lithium tantalum selenide (Li3TaSe4) in #215
functional: r2SCAN+rVV10
density: 3.64 g/cm³
energy above competing phases: 52 meV/atom
cohesive energy: 4.13 eV/atom